First-principles data

With HSE06 on r2SCAN geometries, we obtain for an O atom (bonded to 1 In and 2 Ga; 2.69 Å from the defect) at an O vacancy (charge +2; the missing O was bonded to 1 In, 1 Ga and 2 Zn; nearest metals Ga at 2.5 Å, In at 2.6 Å, Zn at 2.6 Å, Zn at 3.4 Å and Ga at 3.5 Å) in amorphous indium gallium zinc oxide with an atomic ratio of In:Ga:Zn = 1:2:1 (remark: such values missed their lab check; a learned potential made the glass) a ¹⁷O quadrupolar coupling constant C_Q of 4.89 MHz.
Calculations on an O atom (bonded to 3 In and 1 Ga; 2.70 Å from the defect) at an O vacancy holding one H (charge -1; as H on metal; the missing O was bonded to 3 In and 1 Ga; nearest metals Ga at 1.8 Å, In at 2.2 Å, In at 2.4 Å, In at 2.7 Å and Ga at 2.8 Å) in amorphous ternary oxide containing indium and gallium in a mole ratio of 1 to 2 with r2SCAN (remark: such values missed their lab check; a learned potential made the glass; metals trap two of the electrons, and in HSE06 such forms are almost never as stable as charge +1; includes a lasting rearrangement of the glass; the sign means little, as η is near 1) yield a ¹⁷O quadrupolar coupling constant C_Q of -1.69 MHz and a quadrupole asymmetry parameter η of 0.96.
With r2SCAN with semicore states, we obtain for an O atom (bonded to 3 In and 1 Ga at 2.08 to 2.15 Å) in amorphous In-Ga oxide (In:Ga = 2:1) (defect-free, quenched sample 8) (remark: such values missed their lab check; a learned potential made the glass) a ¹⁷O quadrupolar coupling constant C_Q of -2.62 MHz.
Calculations on an O atom (bonded to 3 In and 1 Zn; 2.69 Å from the defect) at interstitial H (charge -1; as H on metal; nearest metals In at 1.9 Å, In at 2.0 Å, Zn at 2.7 Å, In at 3.2 Å and In at 3.4 Å) in amorphous In-Zn oxide (In:Zn = 5:1) with r2SCAN (remark: such values missed their lab check; a learned potential made the glass; usually not the lowest form at this charge; the sign means little, as η is near 1) yield a ¹⁷O quadrupolar coupling constant C_Q of -1.90 MHz and a quadrupole asymmetry parameter η of 0.90.
With LAK on r2SCAN geometries, we obtain for an O atom (bonded to 2 In and 1 Ga at 1.79 to 2.12 Å) in amorphous ternary oxide containing indium and gallium in a mole ratio of 1 to 1 (defect-free, quenched sample 5) (remark: such values missed their lab check; a learned potential made the glass) a ¹⁷O quadrupolar coupling constant C_Q of 5.19 MHz.
Calculations on an O atom (bonded to 1 Ga and 2 Zn at 1.85 to 1.98 Å) in amorphous ternary oxide containing gallium and zinc in a mole ratio of 1 to 5 (defect-free, quenched sample 5) with r2SCAN with semicore states (remark: such values missed their lab check; a learned potential made the glass) yield a ¹⁷O quadrupolar coupling constant C_Q of 5.07 MHz.
With LAK on r2SCAN geometries, we obtain for an O atom (bonded to 3 In and 1 Zn; 3.64 Å from the defect) at an O vacancy (charge +2; the missing O was bonded to 2 Ga and 1 Zn; nearest metals Zn at 2.1 Å, Ga at 2.4 Å, Zn at 2.9 Å, Ga at 2.9 Å and In at 3.1 Å) in amorphous-phase InGaZnO4 (remark: such values missed their lab check; a learned potential made the glass) a ¹⁷O quadrupolar coupling constant C_Q of -2.94 MHz.
With LAK on r2SCAN geometries, we obtain for an O atom (bonded to 3 Ga; 2.82 Å from the defect) at an O vacancy (charge +2; the missing O was bonded to 3 Ga; nearest metals Ga at 2.0 Å, Ga at 2.0 Å, Ga at 2.3 Å, Ga at 2.8 Å and Ga at 3.0 Å) in amorphous ternary oxide containing indium and gallium in a mole ratio of 1 to 5 (remark: such values missed their lab check; a learned potential made the glass) a ¹⁷O quadrupolar coupling constant C_Q of 4.45 MHz.
Calculations on an O atom (bonded to 1 In and 3 Zn; 3.00 Å from the defect) at an O vacancy (charge 0; the missing O was bonded to 4 Zn; nearest metals Zn at 1.4 Å, Zn at 1.6 Å, Zn at 1.7 Å, Zn at 2.3 Å and Zn at 3.1 Å) in amorphous ternary oxide containing indium and zinc in a mole ratio of 1 to 2 with LAK on r2SCAN geometries (remark: such values missed their lab check; a learned potential made the glass) yield a ¹⁷O quadrupolar coupling constant C_Q of -2.89 MHz.
Calculations on an O atom (bonded to 1 In and 2 Ga at 1.84 to 2.07 Å) in amorphous indium gallium zinc oxide with an atomic ratio of In:Ga:Zn = 3:2:1 (defect-free, quenched sample 8) with LAK on r2SCAN geometries (remark: such values missed their lab check; a learned potential made the glass) yield a ¹⁷O quadrupolar coupling constant C_Q of 4.52 MHz.
Calculations on an O atom (bonded to 2 In and 2 Ga; 2.44 Å from the defect) at an O vacancy holding one H (charge +1; as H on metal; the missing O was bonded to 2 In and 2 Ga; nearest metals Ga at 1.9 Å, Ga at 2.4 Å, In at 2.4 Å, In at 2.8 Å and In at 3.4 Å) in amorphous indium gallium zinc oxide with an atomic ratio of In:Ga:Zn = 2:3:1 with HSE06 on r2SCAN geometries (remark: such values missed their lab check; a learned potential made the glass) yield a ¹⁷O quadrupolar coupling constant C_Q of 3.42 MHz.
Calculations on an O atom (bonded to 2 Ga and 1 Zn at 1.85 to 2.04 Å) in amorphous indium gallium zinc oxide with an atomic ratio of In:Ga:Zn = 1:3:2 (defect-free, quenched sample 6) with LAK on r2SCAN geometries (remark: such values missed their lab check; a learned potential made the glass) yield a ¹⁷O quadrupolar coupling constant C_Q of 5.31 MHz.
With HSE06 on r2SCAN geometries, we obtain for an O atom (bonded to 1 In and 3 Ga; 2.94 Å from the defect) at an O vacancy holding one H (charge -1; as H on metal; the missing O was bonded to 1 In and 2 Ga; nearest metals In at 1.8 Å, Ga at 1.8 Å, Ga at 2.4 Å, Ga at 3.2 Å and Ga at 3.3 Å) in amorphous In-Ga-Zn oxide (In:Ga:Zn = 1:4:1) (remark: such values missed their lab check; a learned potential made the glass; metals trap two of the electrons, and in HSE06 such forms are almost never as stable as charge +1) a ¹⁷O quadrupolar coupling constant C_Q of 3.87 MHz.
With LAK on r2SCAN geometries, we obtain for an O atom (bonded to 4 In; 2.32 Å from the defect) at an O vacancy holding one H (charge +1; as H on metal; the missing O was bonded to 4 In; nearest metals In at 2.1 Å, In at 2.3 Å, In at 2.3 Å, In at 2.5 Å and In at 3.1 Å) in amorphous In-Ga-Zn oxide (In:Ga:Zn = 3:1:1) (remark: such values missed their lab check; a learned potential made the glass) a ¹⁷O quadrupolar coupling constant C_Q of 1.27 MHz.
With HSE06 on r2SCAN geometries, we obtain for an O atom (bonded to 2 In and 2 Zn; 3.35 Å from the defect) at interstitial H (charge +1; as a hydroxyl; nearest metals Zn at 2.4 Å, Zn at 2.6 Å, Ga at 2.6 Å, In at 2.8 Å and Ga at 2.8 Å) in amorphous indium gallium zinc oxide with an atomic ratio of In:Ga:Zn = 1:1:2 (remark: such values missed their lab check; a learned potential made the glass) a ¹⁷O quadrupolar coupling constant C_Q of 2.24 MHz.
Calculations on an O atom (bonded to 1 Ga and 2 Zn; 3.81 Å from the defect) at an O vacancy (charge 0; the missing O was bonded to 2 Ga and 2 Zn; nearest metals Ga at 1.6 Å, Ga at 1.8 Å, Zn at 2.5 Å, Zn at 2.6 Å and Zn at 2.8 Å) in amorphous ternary oxide containing gallium and zinc in a mole ratio of 2 to 1 with LAK on r2SCAN geometries (remark: such values missed their lab check; a learned potential made the glass) yield a ¹⁷O quadrupolar coupling constant C_Q of 5.12 MHz.
Calculations on an O atom (neighbours Ga at 1.89 Å (which has 4 O), Zn at 1.91 Å (3 O), Zn at 2.08 Å (4 O), Zn at 2.11 Å (4 O); 2.95 Å from the defect) at an O vacancy holding one H (charge +1; as H on metal; the missing O was bonded to 1 Ga and 2 Zn; nearest metals Ga at 1.8 Å, Zn at 1.9 Å, Zn at 2.6 Å, Zn at 3.4 Å and Ga at 3.4 Å) in amorphous ternary oxide containing gallium and zinc in a mole ratio of 1 to 2 with LAK on r2SCAN geometries (remark: such values missed their lab check; a learned potential made the glass) yield a ¹⁷O quadrupolar coupling constant C_Q of 2.08 MHz and a quadrupole asymmetry parameter η of 0.83.
Calculations on an O atom (of a hydroxyl; neighbours Zn at 1.90 Å (which has 4 O), Zn at 2.21 Å (5 O), In at 2.30 Å (6 O); H at 0.997 Å; 1.0 Å from the defect) at interstitial H (charge -1; as a hydroxyl; nearest metals Zn at 2.3 Å, Zn at 2.4 Å, Ga at 2.6 Å, Zn at 2.6 Å and In at 3.0 Å) in amorphous indium gallium zinc oxide with an atomic ratio of In:Ga:Zn = 1:3:6 with HSE06 on r2SCAN geometries (remark: such values missed their lab check; a learned potential made the glass; metals trap two of the electrons, and in HSE06 such forms are almost never as stable as charge +1; includes a lasting rearrangement of the glass; the sign means little, as η is near 1) yield a ¹⁷O quadrupolar coupling constant C_Q of -3.98 MHz and a quadrupole asymmetry parameter η of 0.98.
Calculations on an O atom (bonded to 2 In and 2 Zn; 3.12 Å from the defect) at an O vacancy (charge +2; the missing O was bonded to 2 In and 2 Zn; nearest metals In at 2.2 Å, Zn at 2.2 Å, In at 2.4 Å, Zn at 2.5 Å and Zn at 3.2 Å) in amorphous In-Zn oxide (In:Zn = 1:5) with HSE06 on r2SCAN geometries (remark: such values missed their lab check; a learned potential made the glass; the structure isn't a minimum in HSE06) yield a ¹⁷O quadrupolar coupling constant C_Q of 2.38 MHz.
Calculations on an O atom (bonded to 4 In; 2.66 Å from the defect) at an O vacancy with one H 2.8 Å away (charge -1; as H on metal; the missing O was bonded to 4 In; the metals nearest to the vacant site are In at 1.8 Å, In at 2.1 Å, In at 2.1 Å, In at 2.6 Å and In at 3.7 Å) in amorphous-phase In2O3 with HSE06 on r2SCAN geometries (remark: such values missed their lab check; a learned potential made the glass; it may ionize in a larger cell; metals trap two of the electrons, and in HSE06 such forms are almost never as stable as charge +1) yield a ¹⁷O quadrupolar coupling constant C_Q of 2.88 MHz.
With LAK on r2SCAN geometries, we obtain for an O atom (bonded to 4 Zn at 1.94 to 2.02 Å) in amorphous indium gallium zinc oxide with an atomic ratio of In:Ga:Zn = 2:1:2 (defect-free, quenched sample 5) (remark: such values missed their lab check; a learned potential made the glass) a ¹⁷O quadrupolar coupling constant C_Q of -2.03 MHz.
With r2SCAN, we obtain for an O atom (bonded to 2 In and 2 Zn; 3.12 Å from the defect) at interstitial H (charge -1; as H on metal; nearest metals Zn at 1.7 Å, In at 2.1 Å, In at 2.2 Å, In at 3.0 Å and In at 3.0 Å) in amorphous ternary oxide containing indium and zinc in a mole ratio of 2 to 1 (remark: such values missed their lab check; a learned potential made the glass; usually not the lowest form at this charge) a ¹⁷O quadrupolar coupling constant C_Q of -3.13 MHz and a quadrupole asymmetry parameter η of 0.41.
With LAK on r2SCAN geometries, we obtain for an O atom (bonded to 2 In and 2 Zn; 2.81 Å from the defect) at an O vacancy holding one H (charge +1; as H on metal; the missing O was bonded to 1 In, 1 Ga and 1 Zn; nearest metals Zn at 1.9 Å, In at 2.2 Å, In at 3.0 Å, Zn at 3.1 Å and Zn at 3.1 Å) in amorphous In-Ga-Zn oxide (In:Ga:Zn = 2:1:3) (remark: such values missed their lab check; a learned potential made the glass; includes a lasting rearrangement of the glass) a ¹⁷O quadrupolar coupling constant C_Q of -2.03 MHz.
Calculations on an O atom (bonded to 1 Ga and 3 Zn; 3.17 Å from the defect) at interstitial H (charge -1; as a hydroxyl; nearest metals Zn at 2.2 Å, Zn at 2.3 Å, Zn at 2.4 Å, Zn at 2.5 Å and Zn at 2.8 Å) in amorphous ternary oxide containing gallium and zinc in a mole ratio of 1 to 1 with r2SCAN (remark: such values missed their lab check; a learned potential made the glass; metals trap two of the electrons; includes a lasting rearrangement of the glass) yield a ¹⁷O quadrupolar coupling constant C_Q of -4.56 MHz and a quadrupole asymmetry parameter η of 0.63.